[r²SCAN] CePd2Sn2 (space group P2_1/m, No. 11), neutral Pd vacancy, in the palladium-rich limit, 2e position at fractional coordinates 0.79, 0.25, 0.0: ΔEf = 1.31 eV
[r2SCAN+rVV10] CsPaCl14 (space group P1, No. 1): convex hull distance ΔE_hull = 89 meV atom⁻¹, crystal binding energy relative to isolated atoms = 2.80 eV atom⁻¹, mass density = 2.99 g/cm3, energy of formation including the spin-orbit interaction = -1.180 eV atom⁻¹